Relaxed structures from a DFT study of vanadium (V, which isn't a vacancy) on B's site in BAs (F-43m)

They can include metastable forms and reference structures, such as a clean host or a free molecule. Learned potentials proposed many of the starting structures, and made any amorphous part.

A periodic cell (As128B127V, net moment 2 μB), relaxed in r2SCAN:
256
Lattice="-9.5691 9.5691 9.5691 9.5691 -9.5691 9.5691 9.5691 9.5691 -9.5691" pbc="T T T"
As 8.226 8.227 -8.227
B 9.566 7.127 -7.127
B 7.126 9.567 -7.127
As 8.371 5.945 -5.945
As 5.944 8.371 -5.945
B 4.782 4.782 -4.782
B 9.568 4.762 -4.762
B 7.172 7.172 -4.775
B 4.762 9.569 -4.762
As 3.586 3.587 -3.586
As 8.373 3.576 -3.576
As 13.151 3.592 -3.592
As 5.977 5.977 -3.582
As 10.763 5.978 -3.585
As 3.576 8.373 -3.576
As 8.371 8.372 -3.585
As 5.978 10.764 -3.585
As 3.591 13.151 -3.592
B 4.788 2.392 -2.392
B 9.568 2.385 -2.385
B 14.344 2.397 -2.397
B 2.392 4.788 -2.392
B 7.178 4.783 -2.389
B 11.958 4.787 -2.39
B 4.782 7.179 -2.389
B 9.568 7.177 -2.391
B 2.385 9.569 -2.385
B 7.176 9.569 -2.391
B 4.786 11.958 -2.39
B 2.396 14.344 -2.397
As 3.596 1.196 -1.196
As 8.373 1.193 -1.193
As 13.154 1.198 -1.197
As 1.196 3.596 -1.196
As 5.984 3.591 -1.194
As 10.764 3.588 -1.195
As 3.59 5.984 -1.194
As 8.373 5.981 -1.195
As 1.193 8.373 -1.193
As 5.981 8.374 -1.195
As 3.587 10.764 -1.195
As 1.197 13.155 -1.197
V 0 0 0
B 4.789 0 0
B 9.569 0 0
B 14.348 0 0
B 2.442 2.442 0.003
B 7.178 2.392 0
B 11.959 2.392 0
B -0.001 4.79 0
B 4.806 4.807 0.001
B 9.569 4.785 0
B 2.392 7.178 0
B 7.183 7.184 0
B -0.001 9.569 0
B 4.784 9.569 0
B 2.392 11.96 0
B -0.001 14.348 0
As 3.596 -1.196 1.196
As 8.373 -1.193 1.193
As 13.154 -1.198 1.198
As 5.983 1.198 1.198
As 10.764 1.193 1.193
As 15.541 1.196 1.196
As -1.197 3.596 1.196
As 3.624 3.624 1.198
As 8.373 3.588 1.195
As 13.153 3.591 1.195
As 1.197 5.984 1.198
As 5.992 5.993 1.196
As 10.764 5.981 1.195
As -1.194 8.373 1.193
As 3.587 8.374 1.195
As 8.375 8.376 1.196
As 1.193 10.765 1.193
As 5.981 10.764 1.195
As -1.198 13.155 1.198
As 3.59 13.154 1.195
As 1.196 15.542 1.196
As 1.342 1.342 1.342
B 4.788 -2.392 2.393
B 9.568 -2.385 2.386
B 14.344 -2.397 2.397
B 2.442 0.002 2.443
B 7.178 0 2.393
B 11.959 0 2.393
B 0.002 2.442 2.443
B 4.793 2.397 2.397
B 9.569 2.385 2.386
B 14.349 2.392 2.393
B -2.393 4.788 2.393
B 2.396 4.794 2.397
B 7.179 4.787 2.391
B 11.959 4.783 2.389
B 0 7.178 2.393
B 4.786 7.18 2.391
B 9.569 7.177 2.391
B -2.386 9.569 2.386
B 2.385 9.569 2.386
B 7.176 9.569 2.391
B -0.001 11.96 2.393
B 4.782 11.96 2.389
B -2.397 14.344 2.397
B 2.392 14.35 2.393
As 3.586 -3.587 3.587
As 8.373 -3.576 3.576
As 13.151 -3.592 3.592
As 1.196 -1.196 3.597
As 5.984 -1.195 3.591
As 10.764 -1.195 3.588
As -1.197 1.196 3.597
As 3.624 1.198 3.624
As 8.373 1.195 3.588
As 13.153 1.194 3.591
As -3.587 3.587 3.587
As 1.197 3.624 3.624
As 5.986 3.592 3.592
As 10.764 3.576 3.576
As -1.195 5.984 3.591
As 3.591 5.987 3.592
As 8.374 5.978 3.585
As -3.577 8.373 3.576
As 1.195 8.374 3.588
As 5.978 8.375 3.585
As -1.196 10.764 3.588
As 3.576 10.765 3.576
As -3.592 13.151 3.592
As 1.194 13.154 3.591
B 4.782 -4.782 4.783
B 9.568 -4.762 4.763
B 2.392 -2.392 4.789
B 7.178 -2.389 4.783
B 11.958 -2.391 4.787
B -0.001 0 4.79
B 4.806 0 4.807
B 9.569 0 4.785
B -2.393 2.392 4.789
B 2.396 2.397 4.794
B 7.179 2.391 4.787
B 11.959 2.389 4.783
B -4.783 4.782 4.783
B 0 4.807 4.807
B 4.786 4.787 4.787
B 9.569 4.762 4.762
B -2.39 7.179 4.783
B 2.39 7.18 4.787
B 7.176 7.177 4.781
B -4.763 9.569 4.762
B -0.001 9.569 4.785
B 4.762 9.57 4.762
B -2.391 11.958 4.787
B 2.389 11.96 4.783
As 8.371 -5.945 5.945
As 10.766 5.945 5.945
As -5.945 8.371 5.945
As 5.944 10.767 5.945
As 5.977 -3.582 5.977
As 10.763 -3.585 5.979
As 3.59 -1.195 5.984
As 8.373 -1.195 5.982
As 1.197 1.198 5.984
As 5.992 1.196 5.993
As 10.764 1.195 5.982
As -1.195 3.591 5.984
As 3.591 3.592 5.987
As 8.374 3.585 5.979
As -3.583 5.977 5.977
As 1.195 5.993 5.993
As 5.982 5.982 5.983
As -1.196 8.374 5.982
As 3.584 8.375 5.979
As 8.372 8.373 5.973
As -3.585 10.764 5.979
As 1.195 10.764 5.982
B 9.566 -7.127 7.127
B 9.571 7.127 7.127
B -7.127 9.567 7.127
B 7.126 9.572 7.127
B 7.172 -4.775 7.172
B 4.782 -2.389 7.179
B 9.568 -2.391 7.177
B 2.392 0 7.178
B 7.183 0 7.184
B 0 2.392 7.178
B 4.786 2.391 7.18
B 9.569 2.391 7.177
B -2.39 4.783 7.179
B 2.39 4.787 7.18
B 7.176 4.781 7.177
B -4.776 7.172 7.172
B 0 7.184 7.184
B 4.78 7.177 7.177
B -2.391 9.569 7.177
B 2.39 9.569 7.177
As 8.226 -8.227 8.227
As -8.228 8.227 8.227
As 5.944 -5.945 8.372
As 3.576 -3.576 8.373
As 8.371 -3.585 8.372
As 1.193 -1.193 8.374
As 5.981 -1.195 8.374
As -1.194 1.193 8.374
As 3.587 1.195 8.374
As 8.375 1.196 8.376
As -3.577 3.576 8.373
As 1.195 3.588 8.374
As 5.978 3.585 8.375
As -5.945 5.945 8.372
As -1.196 5.981 8.374
As 3.584 5.978 8.375
As 8.372 5.973 8.373
As -3.586 8.371 8.372
As 1.195 8.376 8.376
As 5.972 8.373 8.373
B 7.126 -7.127 9.567
B 4.762 -4.762 9.569
B 2.385 -2.385 9.569
B 7.176 -2.391 9.569
B -0.001 0 9.569
B 4.784 0 9.569
B -2.386 2.385 9.569
B 2.385 2.385 9.569
B 7.176 2.391 9.57
B -4.763 4.762 9.569
B -0.001 4.785 9.569
B 4.762 4.762 9.57
B -7.127 7.127 9.567
B 7.126 7.127 9.572
B -2.391 7.177 9.569
B 2.39 7.177 9.57
As 5.978 -3.585 10.764
As 3.587 -1.195 10.764
As 1.193 1.193 10.765
As 5.981 1.195 10.764
As -1.196 3.588 10.764
As 3.576 3.576 10.765
As 5.944 5.945 10.767
As -3.585 5.978 10.764
As 1.195 5.981 10.764
B 4.786 -2.391 11.959
B 2.392 0 11.96
B -0.001 2.392 11.96
B 4.782 2.389 11.96
B -2.391 4.787 11.959
B 2.389 4.783 11.96
As 3.591 -3.592 13.151
As 1.197 -1.198 13.155
As -1.198 1.198 13.155
As 3.59 1.195 13.154
As -3.592 3.592 13.151
As 1.194 3.591 13.154
B 2.396 -2.397 14.344
B -0.001 0 14.348
B -2.397 2.397 14.344
B 2.392 2.392 14.35
As 1.196 1.196 15.542
